We ran one-shot HSE06 on r2SCAN+rVV10 orbitals and geometries on a freestanding (0001)-oriented film of wurtzite AlN (P63mc, 2 cation layers thick) (2×2 periodicity, ion pairs adsorbed at 3 per 33 Å², OH⁻ on the positive side and H⁺ on the negative side) (remark: not checked against measurements; it may have no barrier to the lower form; only metastable) and found that its surface energy (mean of both faces, relative to the crystal and free H2O at 0 K) is 0.11 J/m² and its energy relative to the bulk wurtzite (P63mc) phase and free H2O at 0 K is 57.6 meV per cation.

We ran r2SCAN+rVV10 on a free-standing (010) film of 6 cation layers cut from polar orthorhombic (Pca21) HfO2 (polar axis c, 1×2 cell, bare) (remark: not checked against measurements; it may have no barrier to the lower form; only metastable) and found that its surface energy (mean of both faces) is 2.33 J/m², its energy relative to the bulk monoclinic (P21/c) phase is 682.8 meV per cation, its energy above the lowest structure found for this film is 82 meV per cation and its magnitude of the difference between its faces' vacuum levels is 0.00 eV.

We ran r2SCAN on r2SCAN+rVV10 geometries on a free-standing (110) slab of tetragonal (P42/nmc) Hf$_{0.5}$Zr$_{0.5}$O$_2$ with 6 cation layers (2 peroxo-type O adatom(s) per 26 Å² surface cell on each side, layer-by-layer Hf/Zr ordering, indices of the 3.6 × 3.6 × 5.2 Å bulk cell) (remark: not checked against measurements; it may have no barrier to the lower form; only metastable) and found that its surface energy (mean of both faces, relative to the crystal and free O2 at 0 K) is 1.89 J/m² and its energy relative to the bulk monoclinic (P21/c) phase and free O2 at 0 K is 628.7 meV per cation.

We ran one-shot HSE06 on r2SCAN+rVV10 orbitals and geometries on a free-standing (-201) film of 4 cation layers cut from θ (C2/m) Al2O3 (indexed on a 11.8 × 2.9 × 5.6 Å cell, bare) (remark: not checked against measurements) and found that its surface energy (mean of both faces) is 1.29 J/m².

We ran PBEsol on r2SCAN+rVV10 geometries on an unsupported (210) thin film of brookite-phase TiO$_2$ with 4 cation layers (hkl in the 9.2 × 5.4 × 5.1 Å cell setting, 4 HF/73 Å² adsorbed on each face) (remark: not checked against measurements) and found that its surface energy (mean of both faces, relative to the crystal and free HF at 0 K) is -0.46 J/m² and its energy change from the bare film (per HF taken up, negative if favorable) is -1.423 eV.

We ran LDA on rescaled PBEsol geometries on the NiSi$_2$(597) surface (ideal C1-type stepped surface miscut from (111), terraces capped by an intact Si-Ni-Si sandwich, lowest-energy PBEsol step termination at mid-point chemical potentials, minimum coordination 5 on Si, no excess or deficit of either element) (remark: not checked against measurements) and found that its surface energy is 1.46 J/m².

When an isolated slab with 6 metal-atom layers built from bulk ferroelectric Pca21 ZrO$_2$ in the (010) orientation (polar c axis, coverage of 2 NH$_3$ per 27 Å² on each face) is calculated with r2SCAN on r2SCAN+rVV10 geometries (remark: not checked against measurements), the surface energy (mean of both faces, relative to the crystal and free NH3 at 0 K) is 0.47 J/m² and the energy relative to the bulk monoclinic (P21/c) phase and free NH3 at 0 K is 180.1 meV per cation.

When a substrate-free (01$\bar{1}$1) slab of 6 cation planes cut from hexagonal La$_2$O$_3$ (space group P-3m1) (Miller indices referred to a 3.9 × 3.9 × 6.1 Å cell, 2×1 surface cell, 3 NH$_3$ adsorbed per 55 Å² cell on each surface) is calculated with r2SCAN on r2SCAN+rVV10 geometries (remark: not checked against measurements), the surface energy (mean of both faces, relative to the crystal and free NH3 at 0 K) is 0.21 J/m², the energy relative to the bulk hexagonal (P-3m1) phase and free NH3 at 0 K is 59.2 meV per cation and the energy change from the bare film (per NH3 taken up, negative if favorable) is -0.619 eV.

When the Ni(553) surface [Fm$\bar{3}$m] (miscut from (111), without reconstruction) is calculated with RPBE on rescaled PBEsol geometries (remark: not checked against measurements), the surface energy is 1.86 J/m². In experiments on Ni (Fm-3m), the mean surface energy is 2.28 J/m² (solid-vapor surface).

We ran r2SCAN+rVV10 on rescaled PBEsol geometries on the W(322) surface [Im$\bar{3}$m] (miscut from (211), without reconstruction) (remark: not checked against measurements; run without spin, though a magnetic state lies lower) and found that its surface energy is 4.23 J/m². In the lab, W (Im-3m) shows a mean surface energy of 2.9 J/m² (crystal-vapor).

When the (597) surface of CoSi2 (fluorite structure, unreconstructed, terrace ending in a whole Si-Co-Si layer, vicinal to (111), lowest-energy edge termination in PBEsol at midway chemical potentials, whose least coordinated atom is Si with 5 neighbours, with 1 more Si atom per period than the crystal and its terraces would have) is calculated with LDA on rescaled PBEsol geometries (remark: not checked against measurements), the surface energy (chemical potentials midway between the pure elements' limits) is 2.03 J/m².

When a free-standing fluorite-type CeO$_2$ (Fm-3m) nanosheet with (110) faces and 8 cation layers (42 Å² surface cell, 2 NH$_3$ added to each of the top and bottom faces) is calculated with LDA on r2SCAN+rVV10 geometries (remark: not checked against measurements), the surface energy (mean of both faces, relative to the crystal and free NH3 at 0 K) is 0.61 J/m², the energy relative to the bulk cubic (fluorite, Fm-3m) phase and free NH3 at 0 K is 198.6 meV per cation and the energy change from the bare film (per NH3 taken up, negative if favorable) is -0.949 eV.